Compound & Space group & Case & Theory & Remark & Result \\
\hline
OH-terminated anatase TiO2(001) (4.7 terminal OH nm⁻²) & - & Al atom (in C2H6Al; bonded to 2 C, and to 2 O of the surface) of the adsorbed product of the step O-H* + AlMe3 → O-AlMe2* + CH4, surface coverage 0.78 nm⁻² & r²SCAN on r²SCAN+rVV10 geometries & the real surface's full reconstruction is left out; the product may have lower forms & Bader charge of Al (ground state) 2.36 e; Bader charge of Al (with the core hole, counting its charge) 2.57 e; adsorbate's gain of Bader electrons with the core hole (which overstates the charge transfer) 0.26 \\
zincblende AlAs & F-43m & defect pair of an O-on-As substitution and a H interstitial, net charge +2 e & DFT (r2SCAN) & - & Bader charge of Al (mean over 2 atoms 2.1 Å from the defect's centre) 2.09 e; Bader charge of Al (one atom 3.2 Å from the defect's centre) 1.89 e; Bader charge of As (mean over 2 atoms 3.2 Å from the defect's centre) -1.99 e; Bader charge of As (one atom 3.4 Å from the defect's centre) -1.99 e; Bader charge of Al (one atom 3.8 Å from the defect's centre) 2.00 e; Bader charge of As (mean over 2 atoms 3.9 Å from the defect's centre) -1.96 e \\
α-Al2O3 & - & Ir interstitial, net charge +3 e & DFT (r2SCAN) & metastable, as the same atoms form a lower defect & Bader charge of Al (one atom 1.1 Å from the defect's centre) 2.48 e; Bader charge of O (mean over 3 atoms 1.7 Å from the defect's centre) -1.52 e; Bader charge of O (mean over 3 atoms 2.7 Å from the defect's centre) -1.69 e; Bader charge of O (mean over 3 atoms 2.8 Å from the defect's centre) -1.41 e; Bader charge of Al (mean over 3 atoms 3.1 Å from the defect's centre) 2.51 e; Bader charge of Al (one atom 3.4 Å from the defect's centre) 2.49 e \\